Computed values

| Formula | Space group | Case | Functional | Remark | Result |
|---|---|---|---|---|---|
| HfSi2 | Cmcm | Si-rich by 0.2 at.% | r2SCAN + transition-state theory with r2SCAN vibrations | this method missed its lab check on diffusion in compounds; a lower path may exist | Ea of the net-transport (non-tracer) diffusivity of Hf along b at 300 °C 6.36 eV; log10 of the mass-transport (non-tracer) diffusion coefficient of Hf along the b axis in cm²/s at 100 °C -85.4; log10 of the mass-transport (non-tracer) diffusion coefficient of Hf along the b axis in cm²/s at 300 °C -55.4; log10 of the mass-transport (non-tracer) diffusion coefficient of Hf along the b axis in cm²/s at 400 °C -47.1; D0,b(Hf), net-transport diffusion coefficient, not tracer 3 cm²/s; activation volume ΔV* of the net-transport diffusion coefficient of Hf along b (not the tracer coefficient) 1.03 atomic volumes |
| AlHf | Cmcm | Al-rich by 0.2 at.% | r2SCAN + transition-state theory with r2SCAN vibrations | this method missed its lab check on diffusion in compounds; a lower path may exist | Ea of Hf net-transport diffusivity (not tracer) at 300 °C, ∥ c 4.02 eV; base-10 logarithm of the net-transport diffusion coefficient of hafnium along [001], as distinct from its tracer value, in cm²/s at 100 °C -57.1; base-10 logarithm of the net-transport diffusion coefficient of hafnium along [001], as distinct from its tracer value, in cm²/s at 300 °C -38.4; base-10 logarithm of the net-transport diffusion coefficient of hafnium along [001], as distinct from its tracer value, in cm²/s at 400 °C -33.1; pre-exponential factor of the net-transport (non-tracer) diffusion coefficient of Hf along the c axis 0.001 cm²/s; Va of D_Hf parallel to the c-axis (net-transport diffusivity, not tracer) 1.03 atomic volumes |
| HfSi | Pnma | Hf-rich by 0.2 at.% | r2SCAN + transition-state theory with r2SCAN vibrations | this method missed its lab check on diffusion in compounds; a lower path may exist | Arrhenius activation energy of the a-axis net-transport diffusion coefficient (not the tracer one) of Hf at 300 °C 3.53 eV; base-10 logarithm of the net-transport diffusion coefficient of hafnium along [100], as distinct from its tracer value, in cm²/s at 100 °C -51.4; base-10 logarithm of the net-transport diffusion coefficient of hafnium along [100], as distinct from its tracer value, in cm²/s at 300 °C -34.6; base-10 logarithm of the net-transport diffusion coefficient of hafnium along [100], as distinct from its tracer value, in cm²/s at 400 °C -30.1; pre-exponential factor of the net-transport (not tracer) diffusion coefficient of Hf along a 0.0003 cm²/s; activation volume ΔV* of the net-transport diffusion coefficient of Hf along a (not the tracer coefficient) 0.64 atomic volumes |